- HfZrTiN<sub>3</sub> (P3<sub>1</sub>12, #151): r2SCAN (remark: the magnetic order is undecided) maximum local moment m<sub>max</sub> 0.34 μ_B, magnetisation μ<sub>0M</sub> 0.00 T, magnitude of the spin polarization at the Fermi level 0.00 %, min(E<sub>non</sub>-FM) − E<sub>FM</sub> -3 meV per magnetic atom
- ferripyrophyllite (FeSi<sub>2</sub>O<sub>5</sub>(OH)) (P-1, #2): r²SCAN+U+rVV10 (remark: the magnetic order is undecided) net spin moment 0.5 Bohr magnetons per atom